First-principles data

amorphous SiO₂ surface model (OH coverage = 4.1 nm⁻²), band of the bend of CH bonded to two C and Hf (mixed with the C-C stretch of CH bonded to two C and Hf; the 3rd highest in wavenumber of 6 such; 2 modes per cell) at the reacting site after the step O-H* + (O)2Hf(C5H5)(NMe2)* → (O)3Hf(C5H5)* + HNMe2 (earlier: HfCp(NMe2)3 binds at O-H and loses NMe2 as HNMe2, then the grafted group loses NMe2 as HNMe2 to another O-H), cell covering 1.5 square nanometres by DFT (PBEsol) (remark: such values missed their lab check in r2SCAN+rVV10; one small patch, and a learned potential made the glass; the product may have lower forms) -> harmonic wavenumber (intensity-weighted mean) 1048 cm-1
clean Mo(110), band of the C-C stretch of CH bonded to two C and two Mo (mixed with the bend of CH bonded to two C and three Mo; bend of CH bonded to two C and two Mo; one mode per cell) at the reacting site after the step Pt(MeCp)Me3 → Pt(MeCp)Me2* + Me*, cell covering 1.1 square nanometres by DFT (PBEsol) (remark: such values missed their lab check in r2SCAN+rVV10; other bonds also changed, which the equation doesn't show; the product may have lower forms) -> harmonic wavenumber 859 cm-1
hydroxylated monoclinic HfO₂(1̄11) slab carrying 2.3 bridging and 2.3 terminal OH groups per square nanometer, band of the O-H stretch of OH bonded to Hf (one mode per cell) at the reacting site before the step O-H* + ZrCl4 → O-ZrCl3* + HCl, cell covering 1.3 square nanometres by r2SCAN+rVV10 (remark: such values missed their lab check in r2SCAN+rVV10) -> harmonic wavenumber 3811 cm-1, anharmonic wavenumber (Morse estimate) 3625 cm-1, harmonic wavenumber with D in place of H 2774 cm-1
clean Ru(0001), band of the C-C stretch of CH bonded to two C and Ru (mixed with the bend of CH bonded to two C and Ru; the higher in wavenumber of 2 such; one mode per cell) at the reacting site before the step C5H5* + H* → CpH (earlier: CpH dissociates at a bond to H), cell covering 1.0 square nanometres by DFT (PBEsol) (remark: such values missed their lab check in r2SCAN+rVV10) -> harmonic wavenumber 1276 cm-1